Q: What does the RPA on formation and cohesion (on r2SCAN's orbitals) give for zinc-blende BePo (F-43m)?
A: The RPA atomization energy per atom is 2.98 eV/atom and the ΔEf^RPA is -0.263 eV/atom.

Q: What does r2SCAN+U give for CoLa4O8 (Cmmm, orthorhombic)?
A: The calculated min. direct gap is 1.27 eV.